Within LAK on r2SCAN geometries, an In atom (neighbours O at 2.11, 2.12, 2.13 and 2.27 Å; nearest metal Zn at 3.04 Å; 2.05 Å from the defect) with the most spin in its sphere at an O vacancy (charge +1; the missing O was bonded to 1 In and 3 Zn; nearest metals Zn at 2.0 Å, In at 2.1 Å, Zn at 2.2 Å, Zn at 2.5 Å and Zn at 3.4 Å) in amorphous InGaZnO$_{4}$ (remark: not checked against measurements; a learned potential made the glass; it may ionize in a larger cell; the isotropic part lacks core polarization; this form is never the stable one in HSE06) is found to have an isotropic ¹¹⁵In hyperfine coupling of 2838 MHz, a principal ¹¹⁵In hyperfine value (smallest in size) of 2775 MHz, a principal ¹¹⁵In hyperfine value (middle in size) of 2778 MHz and a principal ¹¹⁵In hyperfine value (largest in size) of 2963 MHz.

Within LAK on r2SCAN geometries, an In atom (neighbours O at 2.09, 2.12, 2.18, 2.23 and 2.28 Å; nearest metal Ga at 3.13 Å; 6.49 Å from the defect) at an O vacancy holding one H (charge 0; as H on metal; the missing O was bonded to 3 Ga; nearest metals Ga at 1.7 Å, Ga at 1.8 Å, Ga at 2.2 Å, Ga at 3.4 Å and Ga at 3.5 Å) in amorphous In-Ga oxide (In:Ga = 1:5) (remark: not checked against measurements; a learned potential made the glass; it may ionize in a larger cell; the isotropic part lacks core polarization; this form is never the stable one in HSE06) is found to have an isotropic ¹¹⁵In hyperfine coupling of 171 MHz, a principal ¹¹⁵In hyperfine value (smallest in size) of 170 MHz, a principal ¹¹⁵In hyperfine value (middle in size) of 170 MHz and a principal ¹¹⁵In hyperfine value (largest in size) of 173 MHz.

Within HSE06 on r2SCAN geometries, an In atom (neighbours O at 2.05, 2.09, 2.12, 2.18 and 2.19 Å; nearest metal Ga at 3.12 Å; 4.66 Å from the defect) at an O vacancy (charge +1; the missing O was bonded to 3 Ga; nearest metals Ga at 1.8 Å, Ga at 2.5 Å, Ga at 2.7 Å, In at 3.0 Å and Ga at 3.3 Å) in a-InGaO (In:Ga = 1:1) (remark: not checked against measurements; a learned potential made the glass; it may ionize in a larger cell; this method's Ga and In couplings were 30 to 70% too small in two measured radicals; the isotropic part lacks core polarization; this form is never the stable one in HSE06) is found to have an isotropic ¹¹⁵In hyperfine coupling of 173 MHz, a principal ¹¹⁵In hyperfine value (smallest in size) of 170 MHz, a principal ¹¹⁵In hyperfine value (middle in size) of 170 MHz and a principal ¹¹⁵In hyperfine value (largest in size) of 180 MHz.

Within DFT-r2SCAN, an In atom (neighbours O at 2.12, 2.15, 2.16, 2.20, 2.25 and 2.49 Å; nearest metal Zn at 3.04 Å; 5.0 Å from the defect) at an O vacancy (charge +1; the missing O was bonded to 3 In; nearest metals In at 2.1 Å, In at 2.5 Å, In at 2.6 Å, In at 3.1 Å and In at 3.3 Å) in a-InZnO (In:Zn = 5:1) (remark: not checked against measurements; a learned potential made the glass; it may ionize in a larger cell; this method's Ga and In couplings were 30 to 70% too small in two measured radicals; the isotropic part lacks core polarization; this form is never the stable one in HSE06) is found to have an isotropic ¹¹⁵In hyperfine coupling of 120 MHz, a principal ¹¹⁵In hyperfine value (smallest in size) of 119 MHz, a principal ¹¹⁵In hyperfine value (middle in size) of 120 MHz and a principal ¹¹⁵In hyperfine value (largest in size) of 122 MHz.

Within LAK on r2SCAN geometries, an In atom (neighbours O at 2.14, 2.15, 2.22 and 2.30 Å; nearest metal Zn at 2.96 Å; 2.39 Å from the defect) with the most spin in its sphere at an O vacancy (charge +1; the missing O was bonded to 3 In and 1 Ga; nearest metals In at 2.4 Å, In at 2.4 Å, In at 2.6 Å, Ga at 2.9 Å and Zn at 3.1 Å) in a-InGaZnO (In:Ga:Zn = 1:2:1) (remark: not checked against measurements; a learned potential made the glass; it may ionize in a larger cell; the isotropic part lacks core polarization; this form is never the stable one in HSE06) is found to have an isotropic ¹¹⁵In hyperfine coupling of 5403 MHz, a principal ¹¹⁵In hyperfine value (smallest in size) of 5348 MHz, a principal ¹¹⁵In hyperfine value (middle in size) of 5366 MHz and a principal ¹¹⁵In hyperfine value (largest in size) of 5494 MHz.

Within HSE06 on r2SCAN geometries, an In atom (neighbours O at 2.05, 2.05, 2.13, 2.30 and 2.61 Å; nearest metal Zn at 3.15 Å; 6.39 Å from the defect) at an O vacancy holding one H (charge 0; as H on metal; the missing O was bonded to 1 Ga and 2 Zn; nearest metals Ga at 1.8 Å, Zn at 2.1 Å, Zn at 2.7 Å, Zn at 2.8 Å and Zn at 3.7 Å) in a-InGaZnO (In:Ga:Zn = 1:1:2) (remark: not checked against measurements; a learned potential made the glass; it may ionize in a larger cell; this method's Ga and In couplings were 30 to 70% too small in two measured radicals; the isotropic part lacks core polarization; this form is never the stable one in HSE06) is found to have an isotropic ¹¹⁵In hyperfine coupling of 91.0 MHz, a principal ¹¹⁵In hyperfine value (smallest in size) of 90.0 MHz, a principal ¹¹⁵In hyperfine value (middle in size) of 90.0 MHz and a principal ¹¹⁵In hyperfine value (largest in size) of 94.0 MHz.

An In atom (neighbours O at 2.04, 2.05, 2.05 and 2.12 Å; nearest metal Ga at 3.28 Å; 2.5 Å from the defect) at an O vacancy (charge +1; the missing O was bonded to 3 In and 1 Ga; nearest metals In at 1.9 Å, In at 2.3 Å, In at 2.5 Å, Ga at 2.8 Å and In at 3.8 Å) in a-InGaZnO (In:Ga:Zn = 3:2:1) was studied in DFT-r2SCAN (remark: not checked against measurements; a learned potential made the glass; it may ionize in a larger cell; this method's Ga and In couplings were 30 to 70% too small in two measured radicals; the isotropic part lacks core polarization; this form is never the stable one in HSE06), where its isotropic ¹¹⁵In hyperfine coupling equals 264 MHz, its principal ¹¹⁵In hyperfine value (smallest in size) equals 258 MHz, its principal ¹¹⁵In hyperfine value (middle in size) equals 260 MHz and its principal ¹¹⁵In hyperfine value (largest in size) equals 276 MHz.

An In atom (neighbours O at 2.07, 2.10 and 2.14 Å; nearest metal Zn at 2.90 Å; 1.77 Å from the defect) with the most spin in its sphere at an O vacancy (charge +1; the missing O was bonded to 2 In and 2 Zn; nearest metals In at 1.8 Å, Zn at 2.3 Å, Zn at 2.6 Å, In at 2.6 Å and Zn at 3.3 Å) in amorphous In-Zn oxide (In:Zn = 2:1) was studied in LAK on r2SCAN geometries (remark: not checked against measurements; a learned potential made the glass; it may ionize in a larger cell; the isotropic part lacks core polarization; this form is never the stable one in HSE06), where its isotropic ¹¹⁵In hyperfine coupling equals 4408 MHz, its principal ¹¹⁵In hyperfine value (smallest in size) equals 4315 MHz, its principal ¹¹⁵In hyperfine value (middle in size) equals 4316 MHz and its principal ¹¹⁵In hyperfine value (largest in size) equals 4595 MHz.

Within LAK on r2SCAN geometries, an In atom (neighbours O at 2.04, 2.04, 2.11 and 2.22 Å; nearest metal Zn at 2.96 Å; 2.32 Å from the defect) at an O vacancy (charge +1; the missing O was bonded to 2 In and 1 Zn; nearest metals Zn at 1.8 Å, In at 2.2 Å, In at 2.3 Å, Zn at 3.2 Å and Zn at 3.3 Å) in amorphous In-Zn oxide (In:Zn = 1:3) (remark: not checked against measurements; a learned potential made the glass; it may ionize in a larger cell; the isotropic part lacks core polarization; this form is never the stable one in HSE06) is found to have an isotropic ¹¹⁵In hyperfine coupling of 103 MHz, a principal ¹¹⁵In hyperfine value (smallest in size) of 93.0 MHz, a principal ¹¹⁵In hyperfine value (middle in size) of 93.0 MHz and a principal ¹¹⁵In hyperfine value (largest in size) of 121 MHz.

An In atom (neighbours O at 2.18, 2.21, 2.27, 2.32, 2.34 and 2.45 Å; nearest metal Zn at 3.03 Å; 4.38 Å from the defect) at an O vacancy (charge +1; the missing O was bonded to 1 In and 2 Ga; nearest metals Ga at 1.8 Å, In at 2.0 Å, Ga at 2.2 Å, Zn at 3.4 Å and In at 3.6 Å) in a-InGaZnO (In:Ga:Zn = 2:1:1) was studied in DFT-r2SCAN (remark: not checked against measurements; a learned potential made the glass; this method's Ga and In couplings were 30 to 70% too small in two measured radicals; the isotropic part lacks core polarization; this form is never the stable one in HSE06), where its isotropic ¹¹⁵In hyperfine coupling equals 135 MHz, its principal ¹¹⁵In hyperfine value (smallest in size) equals 134 MHz, its principal ¹¹⁵In hyperfine value (middle in size) equals 134 MHz and its principal ¹¹⁵In hyperfine value (largest in size) equals 138 MHz.

Within DFT-r2SCAN, an In atom (neighbours O at 2.12, 2.17, 2.18, 2.19 and 2.20 Å; nearest metal Zn at 2.87 Å; 2.19 Å from the defect) at an O vacancy (charge +1; the missing O was bonded to 3 In and 2 Zn; nearest metals Zn at 1.8 Å, In at 2.2 Å, In at 2.4 Å, Zn at 2.5 Å and In at 2.7 Å) in a-InZnO (In:Zn = 1:2) (remark: not checked against measurements; a learned potential made the glass; it may ionize in a larger cell; this method's Ga and In couplings were 30 to 70% too small in two measured radicals; the isotropic part lacks core polarization; this form is never the stable one in HSE06) is found to have an isotropic ¹¹⁵In hyperfine coupling of 1014 MHz, a principal ¹¹⁵In hyperfine value (smallest in size) of 972 MHz, a principal ¹¹⁵In hyperfine value (middle in size) of 973 MHz and a principal ¹¹⁵In hyperfine value (largest in size) of 1098 MHz.

An In atom (neighbours O at 2.13, 2.17, 2.18, 2.20, 2.21 and 2.58 Å; nearest metal Zn at 2.97 Å; 4.7 Å from the defect) at an O vacancy (charge +1; the missing O was bonded to 1 In and 2 Zn; nearest metals Zn at 1.7 Å, Zn at 1.9 Å, In at 2.1 Å, Zn at 3.4 Å and Zn at 3.5 Å) in a-InZnO (In:Zn = 1:1) was studied in DFT-r2SCAN (remark: not checked against measurements; a learned potential made the glass; this method's Ga and In couplings were 30 to 70% too small in two measured radicals; the isotropic part lacks core polarization; this form is never the stable one in HSE06), where its isotropic ¹¹⁵In hyperfine coupling equals 40.0 MHz, its principal ¹¹⁵In hyperfine value (smallest in size) equals 39.1 MHz, its principal ¹¹⁵In hyperfine value (middle in size) equals 39.5 MHz and its principal ¹¹⁵In hyperfine value (largest in size) equals 41.5 MHz.

Within HSE06 on r2SCAN geometries, an In atom (neighbours O at 2.09, 2.11, 2.16, 2.18 and 2.20 Å; nearest metal In at 3.22 Å; 4.87 Å from the defect) at an O vacancy (charge +1; the missing O was bonded to 3 In; nearest metals In at 1.9 Å, In at 2.2 Å, In at 2.3 Å, Ga at 3.0 Å and Zn at 3.1 Å) in a-InGaZnO (In:Ga:Zn = 4:2:3) (remark: not checked against measurements; a learned potential made the glass; it may ionize in a larger cell; this method's Ga and In couplings were 30 to 70% too small in two measured radicals; the isotropic part lacks core polarization; this form is never the stable one in HSE06) is found to have an isotropic ¹¹⁵In hyperfine coupling of 124 MHz, a principal ¹¹⁵In hyperfine value (smallest in size) of 120 MHz, a principal ¹¹⁵In hyperfine value (middle in size) of 120 MHz and a principal ¹¹⁵In hyperfine value (largest in size) of 132 MHz.

An In atom (neighbours O at 2.05, 2.12, 2.15 and 2.24 Å; nearest metal Ga at 3.06 Å; 1.89 Å from the defect) with the most spin in its sphere at an O vacancy (charge +1; the missing O was bonded to 4 In; nearest metals In at 1.9 Å, In at 2.1 Å, In at 2.3 Å, In at 2.5 Å and Ga at 3.4 Å) in a-InGaO (In:Ga = 2:1) was studied in DFT-r2SCAN (remark: not checked against measurements; a learned potential made the glass; it may ionize in a larger cell; this method's Ga and In couplings were 30 to 70% too small in two measured radicals; the isotropic part lacks core polarization; this form is never the stable one in HSE06), where its isotropic ¹¹⁵In hyperfine coupling equals 1480 MHz, its principal ¹¹⁵In hyperfine value (smallest in size) equals 1447 MHz, its principal ¹¹⁵In hyperfine value (middle in size) equals 1448 MHz and its principal ¹¹⁵In hyperfine value (largest in size) equals 1544 MHz.

An In atom (neighbours O at 2.03, 2.10, 2.30 and 2.44 Å; nearest metal In at 2.99 Å; 1.72 Å from the defect) with the most spin in its sphere at an O vacancy holding one H (charge 0; as H on metal; the missing O was bonded to 2 In, 1 Ga and 1 Zn; nearest metals In at 1.7 Å, In at 1.8 Å, Ga at 2.5 Å, Zn at 2.6 Å and Zn at 3.2 Å) in a-InGaZnO (In:Ga:Zn = 2:1:3) was studied in DFT-r2SCAN (remark: not checked against measurements; a learned potential made the glass; this method's Ga and In couplings were 30 to 70% too small in two measured radicals; the isotropic part lacks core polarization; this form is never the stable one in HSE06), where its isotropic ¹¹⁵In hyperfine coupling equals 2145 MHz, its principal ¹¹⁵In hyperfine value (smallest in size) equals 2049 MHz, its principal ¹¹⁵In hyperfine value (middle in size) equals 2056 MHz and its principal ¹¹⁵In hyperfine value (largest in size) equals 2329 MHz.

Within LAK on r2SCAN geometries, an In atom (neighbours O at 2.06, 2.10, 2.11, 2.12 and 2.24 Å; nearest metal In at 3.19 Å; 2.28 Å from the defect) at an O vacancy (charge +1; the missing O was bonded to 4 In; nearest metals In at 2.2 Å, In at 2.2 Å, In at 2.3 Å, In at 2.3 Å and Ga at 3.8 Å) in a-InGaZnO (In:Ga:Zn = 3:1:1) (remark: not checked against measurements; a learned potential made the glass; it may ionize in a larger cell; the isotropic part lacks core polarization; this form is never the stable one in HSE06) is found to have an isotropic ¹¹⁵In hyperfine coupling of 50.6 MHz, a principal ¹¹⁵In hyperfine value (smallest in size) of 46.7 MHz, a principal ¹¹⁵In hyperfine value (middle in size) of 48.1 MHz and a principal ¹¹⁵In hyperfine value (largest in size) of 56.9 MHz.

Within LAK on r2SCAN geometries, an In atom (neighbours O at 2.08, 2.10, 2.13, 2.16, 2.21 and 2.47 Å; nearest metal In at 3.12 Å; 5.01 Å from the defect) at an O vacancy (charge +1; the missing O was bonded to 2 In, 1 Ga and 1 Zn; nearest metals In at 1.7 Å, In at 1.9 Å, Ga at 2.2 Å, Zn at 3.0 Å and Ga at 3.4 Å) in amorphous In-Ga-Zn oxide (In:Ga:Zn = 3:1:2) (remark: not checked against measurements; a learned potential made the glass; it may ionize in a larger cell; the isotropic part lacks core polarization; this form is never the stable one in HSE06) is found to have an isotropic ¹¹⁵In hyperfine coupling of 39.7 MHz, a principal ¹¹⁵In hyperfine value (smallest in size) of 37.8 MHz, a principal ¹¹⁵In hyperfine value (middle in size) of 38.1 MHz and a principal ¹¹⁵In hyperfine value (largest in size) of 43.2 MHz.

Within DFT-r2SCAN, an In atom (neighbours O at 2.06, 2.09, 2.10 and 2.18 Å; nearest metal In at 3.20 Å; 2.05 Å from the defect) at an O vacancy (charge +1; the missing O was bonded to 3 In; nearest metals In at 1.7 Å, In at 2.1 Å, In at 2.7 Å, In at 3.0 Å and In at 3.5 Å) in a-InGaZnO (In:Ga:Zn = 10:1:1) (remark: not checked against measurements; a learned potential made the glass; the structure isn't a minimum in HSE06; this method's Ga and In couplings were 30 to 70% too small in two measured radicals; the isotropic part lacks core polarization; this form is never the stable one in HSE06) is found to have an isotropic ¹¹⁵In hyperfine coupling of 322 MHz, a principal ¹¹⁵In hyperfine value (smallest in size) of 281 MHz, a principal ¹¹⁵In hyperfine value (middle in size) of 286 MHz and a principal ¹¹⁵In hyperfine value (largest in size) of 400 MHz.

Within HSE06 on r2SCAN geometries, an In atom (neighbours O at 2.07, 2.07, 2.12, 2.13 and 2.20 Å; nearest metal Zn at 3.18 Å; 5.12 Å from the defect) at an O vacancy (charge +1; the missing O was bonded to 2 Ga and 1 Zn; nearest metals Ga at 1.1 Å, Ga at 2.1 Å, Zn at 2.4 Å, Zn at 3.1 Å and Zn at 3.6 Å) in a-InGaZnO (In:Ga:Zn = 1:3:6) (remark: not checked against measurements; a learned potential made the glass; this method's Ga and In couplings were 30 to 70% too small in two measured radicals; the isotropic part lacks core polarization; this form is never the stable one in HSE06) is found to have an isotropic ¹¹⁵In hyperfine coupling of 28.2 MHz, a principal ¹¹⁵In hyperfine value (smallest in size) of 26.3 MHz, a principal ¹¹⁵In hyperfine value (middle in size) of 26.8 MHz and a principal ¹¹⁵In hyperfine value (largest in size) of 31.5 MHz.

Within LAK on r2SCAN geometries, an In atom (neighbours O at 1.99, 2.07, 2.13 and 2.27 Å; nearest metal Ga at 3.00 Å; 2.29 Å from the defect) at an O vacancy (charge +1; the missing O was bonded to 4 In; nearest metals In at 2.2 Å, In at 2.3 Å, In at 2.3 Å, Ga at 3.3 Å and Ga at 3.6 Å) in a-InGaO (In:Ga = 1:2) (remark: not checked against measurements; a learned potential made the glass; it may ionize in a larger cell; the isotropic part lacks core polarization; this form is never the stable one in HSE06) is found to have an isotropic ¹¹⁵In hyperfine coupling of 1156 MHz, a principal ¹¹⁵In hyperfine value (smallest in size) of 1121 MHz, a principal ¹¹⁵In hyperfine value (middle in size) of 1126 MHz and a principal ¹¹⁵In hyperfine value (largest in size) of 1221 MHz.